optB86b-vdW predicts that a Se-on-P substitution (SeP) in FePI (space group Pmn2$_1$, #31) (sublattice concentration 1/8) (remark: doubtful: the moment doesn't fit the electron count, so bands are partly filled on this k-mesh) has a net spin moment of the cell of 0.851 μB and a largest spin moment on one atom of 0.203 μB.

r²SCAN gives a neutral As vacancy in In2PAs (space group P-4m2) (32-atom cell) a net spin moment of the cell of 0.915 μB and a largest spin moment on one atom of 0.056 μB.

HSE06@PBE predicts that a neutral vacancy on the Cl sublattice (VCl) in beta-cesium chloride (supercell size: 32 atoms) (remark: doubtful) has a net spin moment of the cell of 1 μB.

GGA-PBE predicts that In substituting for Ca in SrCaF4 (space group R-3m) (under -1.5% of biaxial strain in the (0001) plane ({111} on the underlying cubic axes), 1 in 4) has a net spin moment of the cell of 1 μB and a largest spin moment on one atom of 0.493 μB.

SCAN predicts that Cd substituting for Al (site 3 of 4) in Al4Se3S (space group P3m1) (1 in 16) (remark: doubtful) has a net spin moment of the cell of 1 μB.

LAK predicts that a Sb atom occupying a Se lattice site in trigonal Zn3SSeTe (space group P3m1, #156) (1 of 4 replaced) (remark: doubtful: the moment doesn't fit the electron count, so bands are partly filled on this k-mesh) has a net spin moment of the cell of 0.556 μB and a largest spin moment on one atom of 0.131 μB.

GGA-PBE gives a Li-on-Zn substitution (LiZn) (3-fold site) in ordered ZnSn$_{0.5}$Ge$_{0.5}$O$_3$ (space group R3, #146) (12.5% Li doping) a net spin moment of the cell of 1 μB and a largest spin moment on one atom of 0.052 μB.

GGA-PBE predicts that a Ca-on-Y substitution (CaY) in CsY$_2$CAs (space group P4mm, #99) (doped with 8.33% calcium, biaxially strained by +1% in the ordered crystal's own (001) plane) (remark: doubtful) has a net spin moment of the cell of 0.327 μB and a largest spin moment on one atom of 0.022 μB.

GGA-PBE gives a neutral Cu-on-In antisite in delafossite CuInO2 (space group R-3m) (under -2% of biaxial strain in the (0001) plane, 28-atom cell) a net spin moment of the cell of 2 μB and a largest spin moment on one atom of 0.707 μB.

LDA predicts that In substituting for Ni in Ni (space group Fm-3m) (12.5% In) (remark: doubtful) has a net spin moment of the cell of 2.448 μB.

GGA-PBEsol predicts that Sb substituting for Cd in a sheet of CdCl2 (8.33% Sb) has a net spin moment of the cell of 1 μB and a largest spin moment on one atom of 0.344 μB.

GGA-PBEsol gives a Te-on-I substitution (TeI) (site 1 of 3) in ordered AgBr$_{0.25}$I$_{0.75}$ (space group P3m1, #156) (sublattice concentration 1/12) (remark: doubtful: the moment doesn't fit the electron count, so bands are partly filled on this k-mesh) a net spin moment of the cell of 0.555 μB and a largest spin moment on one atom of 0.094 μB.

LDA gives a neutral Mg vacancy in MgCd2ZnO4 (space group Amm2) (32-atom cell) a net spin moment of the cell of 1.927 μB and a largest spin moment on one atom of 0.437 μB.

PBEsol0 gives a Ge-on-Al substitution (GeAl) in ordered In$_{0.5}$Al$_{0.25}$Ga$_{0.25}$Te (space group P3m1, #156) (sublattice concentration 1/4) (remark: doubtful) a net spin moment of the cell of 0.500 μB and a largest spin moment on one atom of 0.090 μB.

GGA-PBEsol predicts that a Sb-on-Se substitution (SbSe) (next to 1 Mg and 3 Zn) in Mg$_3$Zn$_3$TeSe$_5$ (space group P31m, #157) (20% Sb doping) (remark: doubtful) has a net spin moment of the cell of 0.148 μB and a largest spin moment on one atom of 0.029 μB.

r²SCAN predicts that a neutral vacancy on the H sublattice (VH) (12-fold site) in Sr$_2$H$_3$I (space group P$\bar{3}$m1, #164) (supercell size: 24 atoms) has a net spin moment of the cell of 1 μB and a largest spin moment on one atom of 0.028 μB.

PBEsol+D3(BJ) gives a neutral vacancy on the Sr sublattice (VSr) in rock-salt strontium telluride (supercell size: 32 atoms) (remark: doubtful) a net spin moment of the cell of 0.202 μB and a largest spin moment on one atom of 0.025 μB.

r²SCAN gives a neutral vacancy on the O sublattice (VO) (next to 2 Si and 1 Ti) in TiGeSi$_2$O$_8$ (space group Immm, #71) (supercell size: 36 atoms) (remark: doubtful: the moment doesn't fit the electron count, so bands are partly filled on this k-mesh) a net spin moment of the cell of 0.656 μB and a largest spin moment on one atom of 0.572 μB.

r2SCAN+D4 predicts that a neutral vacancy on the Mg sublattice (VMg) in normal spinel magnesium indium oxide (supercell size: 28 atoms) has a net spin moment of the cell of 2 μB and a largest spin moment on one atom of 0.456 μB.

vdW-DF-cx predicts that a Sn-on-Sb substitution (SnSb) (next to 2 Se and 4 Te) in a sheet of ScBiSb$_2$Se$_3$Te$_3$ (sublattice concentration 1/4) (remark: doubtful) has a net spin moment of the cell of 0.284 μB and a largest spin moment on one atom of 0.042 μB.

GGA-PBEsol predicts that an In-on-Pb substitution (In$_{\mathrm{Pb}}$) (8-fold site) in alpha-lead orthovanadate (sublattice concentration 1/6) (remark: doubtful: the moment doesn't fit the electron count, so bands are partly filled on this k-mesh) has a net spin moment of the cell of 0.689 μB and a largest spin moment on one atom of 0.203 μB.

GGA-PBEsol predicts that a neutral vacancy on the Ga sublattice (VGa) in α-gallium oxide (space group R$\bar{3}$c, #167) (supercell size: 40 atoms) has a net spin moment of the cell of 3 μB and a largest spin moment on one atom of 0.385 μB.

GGA-PBEsol predicts that a Bi-on-Si substitution (BiSi) (next to 4 Si) in ordered Sn$_{0.25}$Si$_{0.75}$ (space group R3m, #160) (16.7% Bi doping) (remark: doubtful) has a net spin moment of the cell of 0.215 μB and a largest spin moment on one atom of 0.030 μB.

GGA-PBEsol gives Sb substituting for Mg in chalcopyrite MgSnAs2 (space group I-42d) (1 in 8) (remark: doubtful) a net spin moment of the cell of 0.242 μB and a largest spin moment on one atom of 0.025 μB.

GGA-PBE gives N substituting for O (next to 3 Ga) in GaAlO3 (space group Cm) (16.7% N) a net spin moment of the cell of 1 μB and a largest spin moment on one atom of 0.291 μB.

WC gives a Si-on-Ga substitution (SiGa) (next to 4 As) in Ga$_2$AlPAs$_2$ (space group P3m1, #156) (25% Si doping) (remark: doubtful) a net spin moment of the cell of 0.151 μB and a largest spin moment on one atom of 0.025 μB.

r²SCAN gives a Hg-on-In substitution (HgIn) in InSc$_3$O$_6$ (space group R3, #146) (sublattice concentration 1/4) a net spin moment of the cell of 1 μB and a largest spin moment on one atom of 0.137 μB.

GGA-PBEsol gives a Hf-on-Ta substitution (HfTa) in ordered Ta$_{0.5}$Nb$_{0.5}$Co$_2$ (space group F$\bar{4}$3m, #216) (sublattice concentration 1/4) (remark: doubtful) a net spin moment of the cell of 4.168 μB.

GGA-PBEsol predicts that a neutral Al vacancy in wurtzite AlP (space group P63mc) (48-atom cell) (remark: doubtful: the moment doesn't fit the electron count, so bands are partly filled on this k-mesh) has a net spin moment of the cell of 2.447 μB and a largest spin moment on one atom of 0.242 μB.

PBE+D3(BJ) gives P substituting for Te (site 2 of 4) in a sheet of BiSbSeTe2 (1 in 8) (remark: doubtful) a net spin moment of the cell of 0.907 μB.

rev-vdW-DF2 predicts that neutral antisite Mo on the Se sublattice (MoSe) (site 1 of 3) in ordered MoSe$_{1.5}$Te$_{0.5}$ (space group P3m1, #156) (supercell size: 24 atoms) has a net spin moment of the cell of 2.002 μB and a largest spin moment on one atom of 1.459 μB.

LDA gives a Cl-on-S substitution (ClS) (site 1 of 2) in ZnPS$_3$ (space group C2/m, #12) (sublattice concentration 1/18) (remark: doubtful: the moment doesn't fit the electron count, so bands are partly filled on this k-mesh) a net spin moment of the cell of 0.778 μB and a largest spin moment on one atom of 0.269 μB.